Calculated properties

Ta2N (ditantalum nitride) (space group P-3m1), self-supporting film (orientation (01-11), thickness 0.47 nm), 6 atomic planes, Ta termination top and bottom, bulk-truncated d12(Ta–N) = 0.18 Å, 300 K, I ∥ [11-2-3] by PBEsol + non-self-consistent spin-orbit coupling on rescaled r2SCAN geometries (remark: not checked against measurements; very sensitive to the Fermi level) => width-normalized ballistic conductance at ΔEF = -0.2 eV 2.18 G₀/nm, width-normalized ballistic conductance at ΔEF = -0.1 eV 2.44 G₀/nm, width-normalized ballistic conductance at ΔEF = +0.1 eV 5.42 G₀/nm, width-normalized ballistic conductance at ΔEF = +0.2 eV 5.98 G₀/nm
TaSi2 (tantalum disilicide) (space group P6222), La substituting for Ta by RPBE on r2SCAN geometries (remark: not checked against measurements) => solution energy of La relative to bulk La and bulk Ta 3.78 eV
adsorbed PH3 on Al-terminated Ni2Al3(10-11) by optB88-vdW//rev-vdW-DF2 (remark: the same calculation in rev-vdW-DF2 missed its lab check) => binding energy to the surface (negative if bound) -0.74 eV
OH-covered monoclinic HfO2(-111) (2.3 terminal OH nm⁻², 2.3 bridging OH nm⁻²), band of the symmetric C-H stretch of CH3 bonded to C (one mode per cell) at the reacting site after the step O-H* + Ru(EtCp)(dmpd) → O-Ru(EtCp)* + Hdmpd (dmpd = 2,4-dimethylpentadienyl), 1.3 nm² per periodic cell by GGA-PBEsol (remark: such values missed their lab check in r2SCAN+rVV10; the product may have lower forms) => band position (harmonic approximation) 2938 1/cm
GaN (space group P63mc), recoiling Ga atom, wurtzite structure, bonded to 4 N, 192-atom cell at 0 K, kicked along [-0.52 1 -0.48 0.13], 41° from pointing at a bonded neighbour, on a line that passes 0.5 Å from the Ga atom 3.2 Å ahead by r2SCAN molecular dynamics (remark: not checked against measurements; from the kinematics of one head-on collision with a free atom) => lowest H ion impact energy that can deliver the threshold recoil for any residual damage 797 eV, lowest He ion impact energy that can deliver the threshold recoil for any residual damage 218 eV, lowest B ion impact energy that can deliver the threshold recoil for any residual damage 96.4 eV, lowest F ion impact energy that can deliver the threshold recoil for any residual damage 66.6 eV, lowest Ar ion impact energy that can deliver the threshold recoil for any residual damage 48.4 eV, lowest As ion impact energy that can deliver the threshold recoil for any residual damage 44.9 eV
a-In-Zn-O (cation ratio In:Zn = 2:1), O atom (bonded to 3 In and 1 Zn; 3.50 Å from the defect) at interstitial H (charge +1; as a hydroxyl; nearest metals In at 2.6 Å, In at 2.7 Å, In at 2.8 Å, In at 2.9 Å and In at 3.0 Å) by HSE06 on r2SCAN geometries (remark: such values missed their lab check; a learned potential made the glass) => ¹⁷O C_Q 1.51 MHz
near-interface V_O–H defect in the m-HfO2(001)/a-SiO2 stack, 0.8 Å from interface 2, on the monoclinic HfO2 side by TASK (remark: one site in one model; the passivant doesn't stay bonded at the defect; includes a wider rearrangement of the stack; its depth differs with its charge; the same calculation in HSE06 missed its lab check) => Fermi level above the monoclinic HfO2 VBM at which charge states +3 and +1 have equal formation energy 2.25 eV
HfZrO4 (HZO) (space group Pc), defect pair of La substituting for Zr and Y substituting for Hf, ferroelectric orthorhombic phase with alternating (001) planes of Hf and Zr, q = 0 by r²SCAN (remark: such values missed their lab check) => O 1s BE(defective) − BE(pristine), initial state only, single atom, higher-valued of 2 kinds of site at 4.0 Å from the defect centre -0.20 eV, initial-state chemical shift of the oxygen 1s binding energy for one atom 4.1 Å from the centre of the defect, referenced to the perfect lattice -0.16 eV, initial-state chemical shift of the oxygen 1s binding energy for one atom 4.6 Å from the centre of the defect, referenced to the perfect lattice 2.84 eV, initial-state chemical shift of the oxygen 1s binding energy for one atom 6.9 Å from the centre of the defect, referenced to the perfect lattice 0.28 eV
Ta2Si (space group I4/mcm), free-standing 1.76 nm thick (101) film, 27 atomic layers, both faces Ta-terminated and cut 0.34 Å above the next Si layer, 300 K, current along [1-1-1] by r²SCAN (remark: not checked against measurements) => width-normalized ballistic conductance at ΔEF = -0.2 eV 5.79 G₀/nm, width-normalized ballistic conductance at ΔEF = -0.1 eV 5.26 G₀/nm, width-normalized ballistic conductance at ΔEF = +0.1 eV 5.37 G₀/nm, width-normalized ballistic conductance at ΔEF = +0.2 eV 6.59 G₀/nm
Pt (platinum) (space group Fm-3m), substitutional Co on the Pt site at the 1/2⟨110⟩ 60° dislocation, Burgers vector b = 1/2⟨110⟩, ξ = ⟨110⟩, glide on (111), linear defect density of 1 per 8.3 Å by GGA-PBEsol => nearest-neighbor distance of Co at the dislocation core 2.66 Å, net charge of Co at the dislocation core from Löwdin population analysis 0.50 e, Hirshfeld-projected atomic moment of cobalt at the dislocation core 2.05 μ_B, distance from the dislocation core center to the most stable site 5.3 Å, excess Voronoi volume of its most stable site in the clean dislocation core -1.1 %
α-cristobalite SiO2(101) with 4.9 single silanols per nm², band of the symmetric Si-C stretch of CH3 bonded to Si (one mode per cell) at the reacting site after the step O-H* + SiMe3(NMe2) → O-SiMe3* + HNMe2, 1.6 nm² cell by GGA-PBEsol (remark: not checked against measurements; the product may have lower forms; less sure, as it couples to atoms that were held) => infrared intensity I⊥ (per cell, field perpendicular to the surface plane) 4.5 km/mol
4H-silicon carbide (space group P63mc), defect pair of Si on the C site and a F interstitial, h configuration on the C sublattice, M(q = 0) = 1 μ_B, M(q = -1) = 0 μ_B by DD-r2SCAN (remark: one charge is never the lowest (negative U)) => (0/−) defect level above the top of the valence band 1.33 eV, (0/−) defect level below the bottom of the conduction band 2.18 eV